ZrO2:Ge with a 3-fold VO beside the dopant (Δμ(O) = −3.9 eV); VASP (PBEsol, Makov-Payne); optical trap energy of the first electron: 2.75 eV; correlation energy (U): -0.477 eV; BE: 0.510 eV